## A15 Nb₃Au
HSE results
density of electronic states g(E) within roughly 0.4 eV on either side of the Fermi level: 1.043 states/eV per atom

## Fe3 Ru1 Zn12 [#38]
GGA-PBEsol results
remark: not the ground state
volume: 12.8 Å^3/atom

## O7 Sn2 Zn3 [#36], Cd(Zn) center (site 2 of 2), 1/12 substitution
GGA-PBEsol results
substitutional energy: 0.80 eV

## Sr3SeTe2 [Immm], (001) surface, 6.9 Å film
GGA-PBEsol results
ionisation energy: 3.96 eV

## (112̄0)-oriented Al5 Co2 Ni2 Ru1 surface [#8], film 4.1 angstroms in thickness
r²SCAN results
specific surface energy: 2.19 J/m^2

## (111)-oriented Ga2 N1 Sc6 surface [#225], film 5.0 angstroms in thickness
r²SCAN results
theoretical electronic band gap: 0.00 eV

## CaMg3Bi3 [R-3]
v2-sregTM results
density of electronic states g(E) within roughly 0.4 eV on either side of the Fermi level: 0.508 states/eV per atom

## (110)-oriented Cr1 Ir5 surface [#123], film 7.6 angstroms in thickness
r²SCAN results
average distance from each atom to its closest neighbor: 2.620 angstrom
geometric slab thickness excluding atomic radii: 6.064 angstrom
minimum nearest-neighbour distance: 2.577 angstrom

## (001)-oriented Au3 La1 Sr1 surface [#63], film 4.6 angstroms in thickness
r2SCAN+rVV10 results
remark: doubtful: it includes the strain energy of another functional's geometry
specific surface energy: 1.03 J/m^2

## manganese hexafluorotitanate [#225]
r2SCAN+rVV10 results
largest on-site spin moment: 4.391 Bohr magnetons

## Co5 Ni5 Y2 [#47], Pt(Ni) center (next to 4 Co and 4 Ni), 1/10 substitution
HISS results
remark: doubtful: the cells may be in different spin or electronic states, so their differences needn't come from the stated change
density of electronic states g(E) within roughly 0.4 eV on either side of the Fermi level: 0.256 states/eV per atom
spin polarization P close to the Fermi level: -3.76 %
cell spin magnetic moment: 22.77 Bohr magnetons
largest on-site spin moment: 2.139 Bohr magnetons

## TaMn2Ge [Fm-3m], (110) surface, 6.2 Å film
GGA-PBEsol results
work function: 4.56 eV

## S2 Se2 Ti1 Zr1 [#10], sheet, 1-layer-thick film
HSE06+D3(BJ) results
theoretical minimum direct band gap: 0.741 eV

## AgCu3 [P4/nmm], (100) surface, 8.2 Å film
r²SCAN results
specific surface energy: 1.48 J/m^2

## Ga1 Mg2 Rh1 [#194], Rh(Mg)× center, supercell size: 32 atoms
HSEsol results
density of electronic states g(E) within roughly 0.4 eV on either side of the Fermi level: 0.375 states/eV per atom

## C4 Si1 Ti1 W2 [#156], Ge(C) center (next to 4 W), 1/16 substitution
r2SCAN+rVV10 results
remark: doubtful: the average over energy may be far from the value at the Fermi level itself, and can even change the other way
density of electronic states g(E) within roughly 0.4 eV on either side of the Fermi level: 0.438 states/eV per atom

## Cs2PdS2 [Cmc21], (010) surface, 12.5 Å film
HSE results
specific surface energy: 0.40 J/m^2

## (010)-oriented Ir1 Sb2 surface [#14], film 13.1 angstroms in thickness
HSE12 results
theoretical minimum direct band gap: 0.709 eV

## F2 O6 P2 Zr1 [#164]
r2SCAN+D3(BJ)-ATM results
heat of formation: -2.97 eV per atom

## Co2 Ge1 Mn1 [#139]
SevenNet-0 (machine-learned potential) results
bulk modulus B: 176 GPa

## WCrCo2 [P4/mmm], neutral Cr vacancy, 32-atom cell, from the pure elements
HSE results
remark: doubtful: it includes the strain energy of another functional's geometry
defect formation enthalpy ΔHf: 1.68 eV

## Sn1 Te8 Zr3 [#186], Snᵢ× center, supercell size: 24 atoms
DFT-LDA results
density of electronic states g(E) within roughly 0.4 eV on either side of the Fermi level: 0.365 states/eV per atom

## (112̄0)-oriented Al1 As1 Se1 Zn1 surface [#160], film 6.0 angstroms in thickness
GGA-PBEsol results
theoretical electronic band gap: 0.98 eV

## (001)-oriented Ag2 Cu3 surface [#139], film 8.7 angstroms in thickness
GGA-PBEsol results
remark: doubtful
work function: 4.49 eV

## F8 Ge1 Sr2 [#12]
DD-r2SCANH results
theoretical electronic band gap: 11.25 eV

## Co2 Hf1 Si2 [#139], Ir(Co) center, 1/10 substitution
optB86b-vdW results
remark: doubtful: it includes the strain energy of another functional's geometry
substitutional energy: -0.07 eV

## (110)-oriented Ba1 Ca1 Zn1 surface [#123], film 10.9 angstroms in thickness
HSE results
theoretical electronic band gap: 0.00 eV

## Co2 Pt1 Te6 [#162]
r²SCAN results
unit-cell edge length a: 6.706 angstrom
c-axis length: 5.584 angstrom
crystal density: 8.235 g/cc
average distance from each atom to its closest neighbor: 2.569 angstrom
minimum nearest-neighbour distance: 2.555 angstrom

## Ga3 Rh4 Sr2 Zn1 [#21], Tl(Ga) center (4-fold site), 1/9 substitution
r²SCAN results
unit-cell edge length a: 6.196 angstrom
lattice parameter b: 6.198 angstrom
c-axis length: 10.02 angstrom
average distance from the dopant site to its 4 nearest neighbors: 2.709 angstrom
relative change in volume per atom: 1.694 %

## Mo1 Pd1 Ti2 [#123], substitutional vanadium on the Mo site, 1/8 substitution
SevenNet-l3i5 (machine-learned potential) results
substitutional energy: 0.31 eV

## TaMo3Se6Te2 [Cm]
HSE results
density of electronic states g(E) within roughly 0.4 eV on either side of the Fermi level: 0.299 states/eV per atom

## NbWAlC [P-3m1], neutral Al-on-C antisite (next to 6 W), 32-atom cell, from the pure elements
optB88-vdW results
remark: doubtful: it includes the strain energy of another functional's geometry
defect formation enthalpy ΔHf: 4.59 eV